Crystal & System & Method & Remark & Result \\
\hline
methylated amorphous SiO2 (a model of SiOCH), with 2.8 Si-CH3 and 1.4 OH per nm² & reaction [C2H3O2]* + Ru(dmbd)(CO)3 → [C2H3O2]Ru(dmbd)(CO)2* + CO (Ru(dmbd)(CO)3 = tricarbonyl(2,3-dimethylbutadiene)ruthenium) at a full inhibitor layer of acetic acid (bound by AcOH + OH* → C2H3O2* + H2O; 0.7 per nm²), 1.45 nm² cell & ωB97M-V//r2SCAN+rVV10 & not checked against measurements; from a constrained structure, not a true saddle; one patch of a glass that a learned potential made; the slab may have a lower form & transition-state energy referenced to the reactants at infinite separation 1.17 eV; activation barrier relative to the adsorbed state 1.85 eV \\
hydroxylated m-ZrO₂(1̄11) with 4.5 bridging OH/nm² & reaction O-[C3H9Si]* + Zr(NMe2)4 → O-Zr(NMe2)3* + [C3H9Si]NMe2 (Zr(NMe2)4 = tetrakis(dimethylamido)zirconium) at a full inhibitor layer of (dimethylamino)trimethylsilane (bound by SiMe3(NMe2) + H* → SiC3H9* + C2H7N; 3.0 per nm²), 1.33 nm² cell & ωB97M-V//r2SCAN+rVV10 & not checked against measurements; a higher saddle may lie on the way; from a constrained structure, not a true saddle & transition-state energy referenced to the reactants at infinite separation 2.66 eV; activation barrier relative to the adsorbed state 3.47 eV \\
clean Co(0001) surface & reaction Hf(NMe2)4 → C8H23HfN4* + H* (by C-H scission; Hf(NMe2)4 = tetrakis(dimethylamido)hafnium) at a full inhibitor layer of ethanol (bound by EtOH → C2H5O* + ½ H2; 5.4 per nm²), less one molecule per cell,, 1.47 nm² cell & optB88-vdW//r2SCAN+rVV10 & not checked against measurements; the reference layer relaxed to a lower form & transition-state energy referenced to the reactants at infinite separation 0.50 eV; activation barrier relative to the adsorbed state 1.34 eV; adsorbed-product state energy with respect to the isolated reactants 0.00 eV \\
amorphous Si3N4 with 4.3 NH2 and 4.3 NH per nm² & reaction [C5H7O2]* + Hf(MeCp)2Me2 → Me* + [C5H7O2]Hf(MeCp)2Me (Hf(MeCp)2Me2 = dimethylbis(methylcyclopentadienyl)hafnium) at a full inhibitor layer of acetylacetone (enol) (bound by Hacac + NH2* → C5H7O2* + NH3; 3.4 per nm²), 1.16 nm² cell & rev-vdW-DF2//r2SCAN+rVV10 & not checked against measurements; from a constrained structure, not a true saddle; its edge-sharing tetrahedra may be unusually reactive; one patch of a glass that a learned potential made; the slab has a lower form & transition-state energy referenced to the reactants at infinite separation 3.66 eV; activation barrier relative to the adsorbed state 4.35 eV \\
clean W(110) surface & reaction HfCpCl3 → C5H4Cl3Hf* + H* (by C-H scission; HfCpCl3 = trichloro(cyclopentadienyl)hafnium) at a full inhibitor layer of aniline (bound by aniline → C6H6N* + ½ H2; 2.0 per nm²), 1.48 nm² cell & r2SCAN+rVV10 & not checked against measurements & transition-state energy referenced to the reactants at infinite separation -0.72 eV; activation barrier relative to the adsorbed state 0.37 eV; transition-state destabilization by the inhibitor (positive if raised), inhibited minus uninhibited surface at their respective best sites 2.18 eV; adsorbed-product state energy with respect to the isolated reactants -1.09 eV \\
amorphous HfO2 with 6.7 OH per nm² & reaction MoO2Cl2 → MoO2Cl* + Cl* at a full inhibitor layer of trimethoxy(propyl)silane (bound by Si(nPr)(OMe)3 + H* → SiC5H13O2* + CH4O; 2.5 per nm²), less one molecule per cell,, 1.19 nm² cell & rev-vdW-DF2//r2SCAN+rVV10 & not checked against measurements; from a constrained structure, not a true saddle; one patch of a glass that a learned potential made & transition-state energy referenced to the reactants at infinite separation -0.88 eV; activation barrier relative to the adsorbed state 0.39 eV; transition-state destabilization by the inhibitor (positive if raised), inhibited minus uninhibited surface at their respective best sites 0.47 eV \\
clean Ru(0001) surface & reaction [C2H5O]* + Ru(EtCp)2 → EtCp* + [C2H5O]Ru(EtCp) (Ru(EtCp)2 = bis(ethylcyclopentadienyl)ruthenium) at a full inhibitor layer of ethanol (bound by EtOH → C2H5O* + ½ H2; 5.7 per nm²), 1.57 nm² cell & optB88-vdW//r2SCAN+rVV10 & not checked against measurements; from a constrained structure, not a true saddle; the top may be a constrained point on the way into the layer & transition-state energy referenced to the reactants at infinite separation 2.41 eV \\
(0001) surface of wurtzite CoO bearing 5.7 bridging OH groups per square nanometre, representing cobalt native oxide & reaction [C2H3O2]* + Ru(EtCp)2 → EtCp* + [C2H3O2]Ru(EtCp)* (Ru(EtCp)2 = bis(ethylcyclopentadienyl)ruthenium) at a full inhibitor layer of acetic acid (bound by AcOH + OH* → C2H3O2* + H2O; 5.7 per nm²), 1.40 nm² cell & r2SCAN+rVV10 & not checked against measurements; from a constrained structure, not a true saddle & transition-state energy referenced to the reactants at infinite separation 3.83 eV; activation barrier relative to the adsorbed state 4.47 eV \\
OH-terminated amorphous Al₂O₃ (7.2 OH nm⁻²) & reaction [C4H9O3P]H* + MoOCl4 → [C4H9O3P]MoOCl3* + HCl at a full inhibitor layer of butylphosphonic acid (bound by BuPO3H2 + OH* → PC4H10O3* + H2O; 5.4 per nm²), less one molecule per cell,, 1.11 nm² cell & optB88-vdW//r2SCAN+rVV10 & not checked against measurements; one patch of a glass that a learned potential made; the reference layer relaxed to a lower form; the slab has a lower form & transition-state energy referenced to the reactants at infinite separation 0.08 eV; activation barrier relative to the adsorbed state 1.18 eV \\
amorphous AlN & reaction Al-N + NH3 → Al-NH2 + H-N of one molecule with one Al-N bond, at one 1.86 Å bond picked for a low product, with the attacked Al bonded to 4 N, and the leaving N to 4 Al at angles of 94°, 101° and 139° to the bond & rev-vdW-DF2 on r2SCAN+rVV10 geometries & barely checked against measurements; a learned potential made the glass; other bonds change too; probably about 0.2 eV too low, to judge by coupled cluster on molecules; the search is unsure in glasses with a metal; the attacked bond doesn't fully break; includes a lasting rearrangement of the glass & transition state energy ETS (referenced to the free gas and pristine glass) 1.19 eV \\
bare Cu(111) & reaction [C4H6O2]H* + RuO4 → [C4H6O2]ORuO2(OH)* at a full inhibitor layer of butanoic acid (bound by nPrCOOH → C4H7O2* + ½ H2; 6.1 per nm²), 1.48 nm² cell & optB88-vdW//r2SCAN+rVV10 & not checked against measurements; an unconfirmed saddle & transition-state energy referenced to the reactants at infinite separation 0.60 eV \\
MgAl₂O₄ (amorphous) & reaction Al-O + H2O → Al-OH + H-O of one molecule with one Al-O bond, at one 1.78 Å bond picked as typical, with the attacked Al bonded to 4 O, and the leaving O to 3 Al at angles of 112° and 117° to the bond & PBE0-D3(BJ) on r2SCAN+rVV10 geometries & barely checked against measurements; a learned potential made the glass; other bonds change too; probably about 0.2 eV too low, to judge by coupled cluster on molecules; the search is unsure in glasses with a metal; the attacked bond doesn't fully break; a higher saddle may lie on the way & transition state energy ETS (referenced to the free gas and pristine glass) 1.40 eV \\